DFT results

compound, space group, system, theory, mean distance to the nearest neighbour [Å], distance between the film's outermost nuclei [Å], shortest distance between two atoms [Å]
Fe8Mn, #139, "(110) surface plane, 17.7 Å thick film", GGA-PBEsol, 2.396, 15.73, 2.352